DFT results

formula	symmetry	system	functional	remark	result	lab value
La2PbHfO6	P4/mmm	-	TPSS	doubtful	average DOS within approximately ±0.2 eV of the Fermi level 0.678 states/eV per atom	-
Ba₂RuVO₆	P4/mmm, tetragonal	+1% strain applied along the [110] axis	PBE	-	average DOS within approximately ±0.2 eV of the Fermi level 0.340 states/eV per atom; max. atomic spin moment ms 0.962 μB; strain energy Es 0.926 meV/atom; tension-positive uniaxial stress 2.418 GPa	-
VMn₂Sn	Fm3̄m, cubic	-	PBEsol	doubtful	average DOS within approximately ±0.2 eV of the Fermi level 0.634 states/eV per atom; avg. Fermi velocity vF 2.268 10⁵ m/s; spin polarization near EF -82.28 %; G_VRH 93.85 GPa; E_VRH 245.5 GPa; stiffness matrix element C11 314.5 GPa	-
fluorite-type CoSi2	Fm-3m	+1% uniaxial strain along [111]	LDA	-	average DOS within approximately ±0.2 eV of the Fermi level 0.334 states/eV per atom; avg. Fermi velocity vF 7.646 10⁵ m/s; strain energy Es 1.059 meV/atom; tension-positive uniaxial stress 2.622 GPa	-
Rh	-	-	PBEsol	-	average DOS within approximately ±0.2 eV of the Fermi level 1.259 states/eV per atom; avg. Fermi velocity vF 6.247 10⁵ m/s; temperature of fusion (T_fus) 2220 K	melting point = 2236 K (IPTS-68 scale)
CuZnO₂	P4̄m2, tetragonal	-	PBE	-	average DOS within approximately ±0.2 eV of the Fermi level 0.596 states/eV per atom; G_VRH 25.38 GPa; E_VRH 71.53 GPa; stiffness matrix element C11 185.4 GPa; stiffness matrix element C12 90.04 GPa; stiffness matrix element C13 124.3 GPa	-
Zr₂GaBi	Amm2, orthorhombic	sheared by +4.5% between the [001] and [010] axes	LDA	-	average DOS within approximately ±0.2 eV of the Fermi level 0.356 states/eV per atom; avg. Fermi velocity vF 3.749 10⁵ m/s; strain energy Es 4.052 meV/atom; shear stress 1.405 GPa	-
Cu2AuAg	Pmm2	-	PBEsol	-	average DOS within approximately ±0.2 eV of the Fermi level 0.283 states/eV per atom	-